We ran PBEsol + defect scattering theory on the F interstitial (F(i)) in NiAl [Pm-3m] (remark: not checked against measurements) and found that its dilute-limit defect resistivity per at.% is 8.05 μΩ cm per at.%.